DFT results

Ru at the Σ5 symmetric tilt grain boundary with [001] tilt axis and (310) GB plane in bcc W, solute coverage of one atom per 0.79 nm² | r2SCAN meta-GGA (remark: not checked against measurements) | E(solute at its as-cleaved free-surface site) − E(solute on a substitutional site in bulk W): -1.53 eV